DFT results

At the r²SCAN level, RuPdAs6 [C2/m] shows a free-carrier plasma frequency of 0.66 eV, a Fermi velocity v_F (rms) of 3.52 ×10⁵ m/s, a ρλ of 428 ×10⁻¹⁶ Ω m², a lowest plasma frequency ω_p of 0.59 eV, a largest intraband plasma frequency of 0.71 eV and a ρ_0λ along the best axis of 363 ×10⁻¹⁶ Ω m².

According to r²SCAN, Sr2Ag2Sn3 [Cmcm] has a free-carrier plasma frequency of 3.22 eV, a Fermi velocity v_F (rms) of 5.42 ×10⁵ m/s, a ρλ of 28.4 ×10⁻¹⁶ Ω m², a lowest plasma frequency ω_p of 2.38 eV, a largest intraband plasma frequency of 4.06 eV and a ρ_0λ along the best axis of 18.0 ×10⁻¹⁶ Ω m².

According to r²SCAN, MgNiIrSn [F-43m] has a free-carrier plasma frequency of 5.94 eV, a Fermi velocity v_F (rms) of 5.95 ×10⁵ m/s and a ρλ of 9.08 ×10⁻¹⁶ Ω m².

At the r²SCAN level, SrLa2YS4 [P2/m] shows a free-carrier plasma frequency of 4.25 eV, a Fermi velocity v_F (rms) of 6.29 ×10⁵ m/s, a ρλ of 18.0 ×10⁻¹⁶ Ω m², a lowest plasma frequency ω_p of 4.05 eV, a largest intraband plasma frequency of 4.44 eV and a ρ_0λ along the best axis of 17.0 ×10⁻¹⁶ Ω m².